DFT results

- GeO₂ in non-crystalline form, reaction Ge-O + H2 → Ge-H + H-O of one molecule with one Ge-O bond, one representative site, d(Ge–O) = 1.74 Å, ∠Ge–O–Ge = 126°, attacked Ge bound to 4 O, leaving O to 2 Ge: PBE0-D3(BJ) on r2SCAN+rVV10 geometries (remark: barely checked against measurements; a learned potential made the glass; probably about 0.2 eV too low, to judge by coupled cluster on molecules; reducing the cations instead may be far more favourable) saddle-point energy (isolated molecule + pristine glass taken as zero) 2.17 eV, activation energy E_a from the lowest-energy pre-reaction state at the bond 2.27 eV
- SiMe3(NHSiMe3) adsorbed on diamond(100)-(2×1), with one H on each dimer atom, associative (non-dissociative) adsorption at 0.99 nm⁻²: r2SCAN+rVV10 (remark: not checked against measurements) adsorption energy E_ads (negative = exothermic) -0.57 eV
- amorphous Al₂O₃ surface with an OH density of 7.2 nm⁻², reaction Si(nPr)Cl3 → Si(nPr)Cl2* + Cl* (Si(nPr)Cl3 = trichloro(propyl)silane), supercell area 1.11 nm², p_gas = 10 Pa: transition-state theory on r2SCAN+rVV10 (remark: this method missed its lab check on sticking probabilities; includes a surface proton's move; one patch of a glass that a learned potential made; the product can fall back, so it assumes a further step that takes 1 s; the slab has a lower form; with estimated vibrations) log10 of net reaction events per site per second at 150 °C, disregarding competing reactions -9.2, log10 of net reaction events per site per second at 250 °C, disregarding competing reactions -10.4, log10 of net reaction events per site per second at 350 °C, disregarding competing reactions -11.1, log10 of net reaction events per site per second at 450 °C, disregarding competing reactions -11.7
- clean monoclinic HfO₂(1̄11), ordered monolayer of the carboxylic acid C13H26O2 (R-COOH → RCOO* + H*, R = dodecyl, H* on a surface anion), molecular coverage 2.29 nm⁻², 1 per periodic cell: BEEF-vdW on rev-vdW-DF2 geometries (remark: this kind of calculation missed its lab check; such changes were mostly too negative) surface-dipole contribution to the work function change on coating (vacuum-level step, no band bending) -1.40 eV
- a free-standing (100) film of 10 cation layers cut from rutile (P42/mnm) TiO2, bare: one-shot HSE06 on r2SCAN+rVV10 orbitals and geometries (remark: not checked against measurements; one-shot gaps come out too wide in this compound; the k-mesh can miss a band edge) electron affinity referenced to the higher of the slab's two vacuum levels 4.54 eV, electron affinity (EA) on the lower-vacuum-level side 4.51 eV, calculated energy gap (counting any surface states) 4.0 eV
- reaction 3 [AlH(CH3)2]2(g) + 1/2 [ScBr3]2(g) → Al3Sc(s) + 3 Al(CH3)2Br(g) + 6 CH4(g): rev-vdW-DF2 (remark: this method missed its lab check, putting depositions too far uphill) electronic energy of reaction -2.22 eV, free energy change of the reaction at 200 °C, 1 bar of each gas -5.00 eV, free energy change of the reaction at 300 °C, 1 bar of each gas -5.63 eV, free energy change of the reaction at 400 °C, 1 bar of each gas -6.24 eV
- alpha-cristobalite SiO₂ (101) surface bearing 4.9 F per square nanometre, etch step (*O)SiF3 + CH3F(g) → *OCH3 + SiF4(g) (CH3F breaking the last Si-O back bond; once the site has reacted with 2 HF), A = 1.63 nm² per surface cell: transition-state theory on rev-vdW-DF2//r2SCAN+rVV10 (remark: r2SCAN+rVV10 missed its lab check on barriers) log10 of the reaction rate per free site (s⁻¹) from the gas at 1 Torr and 25 °C -39.8, log10 of the reaction rate per free site (s⁻¹) from the gas at 1 Torr and 250 °C -22.2, log10 of the reaction rate per free site (s⁻¹) from the gas at 1 Torr and 600 °C -12.6, common logarithm of the elementary-step rate constant in s⁻¹ at 25 °C, referenced to the adsorbed state -34.6, common logarithm of the elementary-step rate constant in s⁻¹ at 250 °C, referenced to the adsorbed state -14.9, common logarithm of the elementary-step rate constant in s⁻¹ at 600 °C, referenced to the adsorbed state -4.3
- [GeF₃]⁻(aq), TPY-3 geometry, singlet spin state: ωB97M-V/SMD//B3LYP-D4 with no outer waters Wiberg index for the germanium–fluorine bond 0.57